First-principles data

TASK run on rock-salt ZnS in Fm-3m finished: calculated smallest direct gap = 3.576 eV; vs measured: ZnS (sphalerite, F-43m): band gap = 3.54 eV (298 K)
PET-MAD-S 1.6 (machine-learned potential) run on HgTl2Cl2 in I4/mmm, tetragonal finished: elastic constant C11 = 7.69 GPa, elastic constant C12 = 13.96 GPa, elastic constant C13 = 7.38 GPa, elastic constant C33 = 13.40 GPa, elastic constant C44 = -1.12 GPa
r2SCAN run on NiRu3 in C2/m, monoclinic finished: lowest optical phonon at the zone centre (negative if imaginary) = 103.5 cm⁻¹
HSE06 run on dicobalt carbide in Pnnm, orthorhombic, biaxial ε∥ = -2.25%, (001) plane (remark: without LO-TO splitting) finished: highest zone-center phonon frequency = 729 cm-1